Calculated properties

Crystal  Symmetry  System  Method  Remark  Result
the reaction Ta(CH3O)4N* → Ta(CH3O)3N* + CH3O* on N-terminated ε-TaN(10-11)  -  -  RPBE//rev-vdW-DF2  this method puts whole depositions too far uphill  reaction energy (each species adsorbed separately) -1.08 eV
cleavage of the gallium-nitrogen (Ga-N) bond of the GaN model cluster Ga(NH2)2(NH3)-NHGa(NH2)2(NH3) by H2O2 in water, the O-O bond of H2O2 remaining whole  -  3 additional explicit waters, etchant concentration 1 mol/L, via initial coordination of the entering group to the metal  r²SCAN-D4/SMD//B3LYP-D4  this method missed its lab check; the metal has fewer neighbors than in many solids, so may react far more easily than its film; the metal may hold too few waters; ωB97M-V's barriers on metals are below measured ones; forms with a further bridge, which can be much lower, were left out  Gibbs energy barrier at 25 °C (largest rise from the reactants or any minimum reached first) 44.9 kJ/mol; log10 of the Eyring rate per bond in s⁻¹ (25 °C, 1 mol/L of etchant) 4.9
luzonite Ga3AlAs4  P-43m  W on Ga's site, an ordered alloy  DFT-r2SCAN  this charge state isn't settled  Bader charge of the W atom (defect charge 0) 0.88 e
amorphous In-Ga-Zn oxide (In:Ga:Zn = 1:1:2)  -  Zn atom (bonded to 4 O at 1.91 to 2.03 Å), defect-free, quenched sample 7  HSE06 on r²SCAN geometries  such values missed their lab check; a learned potential made the glass  quadrupole coupling C_Q of ⁶⁷Zn 35.1 MHz
bare β-Si3N4(10-10)  -  O atom (bonded to O, and to Si of the surface; one of 2 alike) of intact adsorbed O3, coverage 0.76 per nm²  r²SCAN+rVV10  a bond of the surface opens  bond length O-O 1.47 Å; bond length O-Si (to the surface) 1.69 Å; height above the adsorbate-free surface's top heavy atom 2.1 Å
periodic (110) heterostructure of alternating BaTiO3 and BaZrO3 perovskite layers  -  2 and 2 cation planes in turn, stress-free, space group Pma2, pseudocubic axes a ≤ b, single domain at 0 K and fixed strain  DFT (LDA)  the same calculation in r2SCAN+rVV10 missed its lab check; the cell is polar, so this may be a frozen ferroelectric's response  permittivity between fields of ±1 MV/cm (normal to the layers) 74.3; polarization induced by 1 MV/cm (normal to the layers) 6.49 μC/cm²; energy density stored at 1 MV/cm (normal to the layers) 3.21 J/cm³
MgO  Fm-3m  Ge on Mg's site, net spin 1 μB at charge +1 and 0 μB at charge 0  DD-r²SCAN  one charge is never the lowest (negative U); such values missed their lab check  relaxation energy (charge +1, from the geometry of charge 0) 1.66 eV; Huang Rhys factor (charge +1, from the geometry of charge 0) 26; effective phonon energy (charge +1, along the +1/0 configuration coordinate) 59 meV; relaxation energy (charge 0, from the geometry of charge +1) 1.78 eV; Huang Rhys factor (charge 0, from the geometry of charge +1) 29; effective phonon energy (charge 0, along the +1/0 configuration coordinate) 56 meV
one Mn atom adsorbed on O-covered TiN(111) (1 ML O at the positions of the next N plane)  -  -  RPBE  the same calculation in r2SCAN+rVV10 missed its lab check on metal adatoms; an idealized termination  adsorption energy from the free atom (negative if bound) -2.075 eV
zircon-type ZrSiO4  -  substitutional La impurity at the Zr site paired with interstitial H, charge +1, spin 1/2, about C1 symmetry, nucleus: Si with 4 O at 1.60 to 1.68 Å, 1.68 Å from the atom with the most spin  DFT-HSE06  this charge is never the stable one; the isotropic part lacks core polarization  isotropic ²⁹Si hyperfine coupling a 18.7 MHz; axial ²⁹Si hyperfine coupling b (A∥ = a + 2b) -0.79 MHz
CoAl(001)/PbTiO3(001)/CoAl(001) capacitor (P4mm film, Co-terminated electrodes) under short-circuit boundary conditions  -  16 cation planes, lower termination TiO2, upper termination PbO, CsCl-structured CoAl electrodes epitaxially strained to the film, no intermixing, single domain  PBEsol on r²SCAN+rVV10 geometries  not checked against measurements; carriers spilled into the film in r2SCAN+rVV10, so barriers and fields reflect a pinned band edge, not the interface; sensitive to spin  difference between the polarities in the two interfaces' mean electron barrier (polarized up minus down) 0.15 eV
a-Ga-Zn-O (cation ratio Ga:Zn = 5:1)  -  O atom (bonded to 3 Ga; 2.53 Å from the defect) at an O vacancy with one H 2.9 Å away (charge -1; as H on metal; the missing O was bonded to 3 Ga; the metals nearest to the vacant site are Ga at 1.5 Å, Ga at 1.6 Å, Ga at 2.1 Å, Ga at 3.1 Å and Ga at 3.5 Å)  DFT-r2SCAN  not checked against measurements; a learned potential made the glass; metals trap two of the electrons; without the cell's charged background, about 0.2 eV higher per unit of positive charge; with the core hole its sign may differ  initial-state O 1s binding-energy shift (relative to its element's mean in the defect-free film) 0.44 eV; initial-state O 1s binding-energy shift (relative to the same atom without the defect) 0.11 eV
V_O + 2H defect close to the orthorhombic Hf0.5Zr0.5O2(100)/amorphous SiO2 interface  -  in orthorhombic Hf0.5Zr0.5O2, 5.9 Å from interface 1  DFT-HSE06  one site in one model; not checked against measurements  binding energy (positive if bound) relative to 2 free H atoms (charge +2 before and after) 4.87 eV; binding energy (positive if bound) relative to 2 free H atoms (charge +1 before and after) 3.77 eV; binding energy (positive if bound) relative to 2 free H atoms (charge 0 before and after) 5.74 eV; binding energy (positive if bound) relative to 2 free H atoms (charge -1 before and after) 5.89 eV; binding energy (positive if bound) relative to 2 free H atoms (Fermi level at mid-gap of orthorhombic Hf0.5Zr0.5O2) 4.87 eV; binding energy (positive if bound) relative to 2 free H atoms (Fermi level at the CBM of orthorhombic Hf0.5Zr0.5O2) 5.93 eV